Simulation summary

formula, space group, system, theory, remark, result
the reaction CHC(CH)N* → CHCCH* + N* on Si-terminated CoSi2(111) precovered with 16.1 Si per nm², -, 1.12 nm² cell, rev-vdW-DF2, "this method missed its lab check on clean surfaces' barriers; the surface itself rearranges; the products may have a lower form, or attract", ETS − E(separately adsorbed products) 1.24 eV
Al6Re, Cmcm, -, r²SCAN + spin-orbit coupling, not checked against measurements, "resistivity–mean free path product for transport along a, constant-λ approximation 47.9 ×10⁻¹⁶ Ω m²; product of bulk resistivity and electron mean free path for current along b, with constant mean free path 27.0 ×10⁻¹⁶ Ω m²; product of bulk resistivity and electron mean free path for current along c, with constant mean free path 22.3 ×10⁻¹⁶ Ω m²; product of bulk resistivity and electron mean free path, averaged over current directions, with constant mean free path 29.2 ×10⁻¹⁶ Ω m²"
attack of aqueous HF on GeH(SiH3)F–H (molecular model of SiGe) with Ge–H bond rupture, -, "extra explicit waters: 3, etchant: 1 M, mechanism: associative", DLPNO-CCSD(T)/CBS//B3LYP-D4 plus ωB97M-V/SMD solvation, this method missed its lab check; ωB97M-V's barriers for Ge and SiGe are far above those from measured etch rates, "free energy of activation ΔG_act (25 °C, max. rise from reactants or any prior minimum) 146.5 kJ mol⁻¹; log10 k (Eyring, per bond, k in s⁻¹, 25 °C, 1 M etchant) -12.9"
BH adsorbed on Ni(111), -, periodic surface cell of 0.85 square nanometres, rev-vdW-DF2, not checked against measurements, "E_f per adsorbate at 18.9 nm⁻² (average, referenced to BH3(g) and H2(g)) -1.38 eV; E_f per adsorbate at 21.2 nm⁻² (average, referenced to BH3(g) and H2(g)) -1.27 eV"